We ran HSE06 ΔSCF on r2SCAN+rVV10 geometries on a surface O atom (bonded to 3 Zr, and to Hf of the adsorbate; 1.0 Å below the adsorbate-free surface's top heavy atom) beside the adsorbed product of the step O-Hf(NEtMe)3* + H2O → O-Hf(NEtMe)2(OH)* + HNEtMe (earlier: Hf(NEtMe)4 binds at O-H and loses NEtMe as HNEtMe) on hydroxylated m-ZrO2(-111) at a bridging OH coverage of 4.5 nm⁻² (surface coverage 0.75 nm⁻²) (remark: its lab check passed, but had no case like this; the product may have lower forms) and found that its core-level O 1s binding energy (from the vacuum level of the adsorbate-free surface, calibrated to one measured line) is 534.63 eV and its core-level O 1s binding-energy shift (relative to the substrate's own line) is 0.00 eV.

When the reaction Sb(CH3)3(g) → Sb(CH3)2* + CH3* (dissociative adsorption) at the two atoms of one dimer (bare Si and bare Si) on (2×1)-reconstructed Si(001) slab with the remaining surface sites capped by H atoms (2.36 nm² surface cell) is calculated with transition-state theory on rev-vdW-DF2//r2SCAN+rVV10 (remark: r2SCAN+rVV10 missed its lab check on barriers), the log10 of the rate constant of crossing the barrier in s⁻¹ (from the adsorbed state, 800 °C) is 6.5 and the log10 of the rate constant of crossing the barrier in s⁻¹ (from the adsorbed state, 1000 °C) is 7.5.

We ran optB88-vdW//rev-vdW-DF2 on the reaction cyclo[C(CH2CH3)(SiCl2)CHCHCHCH]* → (EtCp)* + SiCl2* on Co/Si-terminated CoSi2(110) (remark: the same calculation in rev-vdW-DF2 missed its lab check) and found that its activation barrier from the adsorbed reactant is 0.66 eV.

We ran HSE06 on the Lu_Hf–Zr_Hf pair in monoclinic HfO2 (space group P21/c) (charge +1, spin 1, about C1 symmetry, nucleus: O with 1 Zr at 2.07 Å, 1 Hf at 2.10 Å, 1 O at 2.34 Å and 1 Lu at 2.43 Å, 2.95 Å from the atom with the most spin) and found that its principal ¹⁷O hyperfine value (smallest in size) is 11.0 MHz, its principal ¹⁷O hyperfine value (middle in size) is 12.4 MHz, its principal ¹⁷O hyperfine value (largest in size) is -103 MHz and its core-polarization part of the isotropic ¹⁷O hyperfine coupling is 32.8 MHz.

When a surface O atom (bonded to 4 Zn; 1.6 Å below the adsorbate-free surface's top heavy atom) beside intact adsorbed EtSH on fluorinated wurtzite ZnO(10-10), with 11.9 F per nm² (coverage 0.75 per nm²) is calculated with r2SCAN+rVV10 (remark: the surface is metastable, as it has a lower form; a bond of the surface opens), the shortest bond length O-Zn is 1.87 Å and the longest bond length O-Zn is 2.27 Å.

When tetragonal (P42/nmc) HfO2 with Ca on 3.12% of the cation sites and Mo on 3.12% of the cation sites (stress-free, one quasi-random Hf30CaMoO64 cell) is calculated with r2SCAN+rVV10, the mean Bader charge of Ca is 1.59 e, the mean Bader charge of Hf is 2.74 e, the mean Bader charge of Mo is 2.80 e and the mean Bader charge of O is -1.35 e.

We ran RPBE on r2SCAN geometries on Li migration by the vacancy mechanism in W2C (space group P-31m) (on W's site, paired with a vacancy of W) (remark: not checked against measurements; activation energies built on it missed their lab check) and found that its migration barrier (along [001]) is 3.15 eV, its upper bound on the migration barrier (in all three dimensions) is 3.18 eV and its top of the highest hop in which the guest moves (above the lowest guest-vacancy pair) is 1.17 eV.

We ran LAK with a full core hole on r2SCAN geometries on an O atom (neighbours Ga at 1.81 Å (which has 4 O), Ga at 1.90 Å (5 O), In at 2.08 Å (5 O)) in a-InGaO (In:Ga = 1:2) (defect-free, melt-quenched sample 8, broadened by 1 eV, energy scale aligned to the experimental peak of ZnO) (remark: such values missed their lab check; a learned potential made the glass) and found that its onset of the O K-edge absorption (where the cross-section reaches 0.25 Mb) is 532.35 eV, its centroid of the O K-edge absorption (over 528 to 548 eV) is 538.92 eV, its peak energy of the O K-edge absorption (1st of 3 peaks) is 534.7 eV, its peak energy of the O K-edge absorption (2nd of 3 peaks) is 536.7 eV and its peak energy of the O K-edge absorption (3rd of 3 peaks) is 541.3 eV.

When the dissociation of adsorbed CH3O into adsorbed HCHO and H on the Al/Ru-terminated RuAl(110) surface is calculated with r2SCAN+rVV10//rev-vdW-DF2 (remark: the same calculation in rev-vdW-DF2 missed its lab check; the slab's lower magnetic state isn't used), the activation barrier from the adsorbed reactant is 0.56 eV.

When the Be_Ga–Mn_Ga pair in hexagonal GaN (charge +1, spin 1, about Cs symmetry, nucleus: Ga with 4 N at 1.92 to 2.02 Å, 3.16 Å from the atom with the most spin, mean of 2 alike) is calculated with HSE06 (remark: the isotropic part lacks core polarization), the principal ⁶⁹Ga hyperfine value (smallest in size) is 34.1 MHz, the principal ⁶⁹Ga hyperfine value (middle in size) is 34.3 MHz and the principal ⁶⁹Ga hyperfine value (largest in size) is 40.0 MHz.

When Sc in place of one Si atom 4.4 Å below the Si-terminated tetragonal WSi2(112) surface is calculated with BEEF-vdW on rescaled rev-vdW-DF2 geometries (remark: the same calculation in rev-vdW-DF2 missed its lab check on pure metals), the substitution energy (Sc taken from solid Sc, Si returned to solid Si) is 1.07 eV.

We ran PBE0-D3(BJ)//ωB97X-D3(BJ) on the gas-phase abstraction SiH(N(CH3)2)3 + NH2 → Si(N(CH3)2)3 + NH3 (remark: the same calculation in ωB97M-V missed its lab check on activation energies) and found that its activation enthalpy at 298 K (from separated reactants, doublet path) is -4.1 kJ/mol.

We ran HSE06 on r2SCAN geometries on an O atom (bonded to 1 In and 2 Ga at 1.87 to 2.10 Å) in amorphous In-Ga-Zn oxide (In:Ga:Zn = 1:4:1) (defect-free, quenched sample 8) (remark: such values missed their lab check; a learned potential made the glass) and found that its quadrupole coupling C_Q of ¹⁷O is 3.54 MHz.

We ran r2SCAN+rVV10 on perovskite CaTiO3 with 1 In_Ti and 1 Ta_Ti substitutions in 8 formula units (lowest-energy config. found, stress σ = 0, s.g. P1) (remark: not checked against measurements) and found that its share of O in the valence band edge is 0.87, its share of In in the valence band edge is 0.08, its share of Ti in the conduction band edge is 0.84 and its share of Ta in the conduction band edge is 0.11.

When the band of the rock of CH3 bonded to N (mixed with the antisymmetric deformation of CH3 bonded to N; the higher in wavenumber of 2 such; 4 modes per cell) at the reacting site after the step Ti(NMe2)4 → Ti(NMe2)3* + NMe2* on Ru(0001) with a (2×2) O adlayer at quarter-monolayer coverage in hcp hollows (1.0 nm² supercell) is calculated with r2SCAN+rVV10 (remark: such values missed their lab check in r2SCAN+rVV10; the product may have lower forms), the harmonic wavenumber of the band's lowest mode is 1210 cm-1 and the harmonic wavenumber of the band's highest mode is 1262 cm-1.

When a surface Ti atom (bonded to 8 Si, and to O and C of the adsorbate; level with the adsorbate-free surface's top heavy atom) beside intact adsorbed Mo(CO)6 on bare C54-TiSi2(001) (coverage 0.64 per nm²) is calculated with PBEsol ΔSCF on r2SCAN+rVV10 geometries (remark: its lab check passed, but had no case like this; the thin slab distorts; the surface is metastable, as it has a lower form; its calibration, in a metal, may not carry over; at best metastable, as a reacted form is lower), the core-level Ti 2p3/2 binding energy (from the Fermi level, calibrated to one measured line) is 453.88 eV.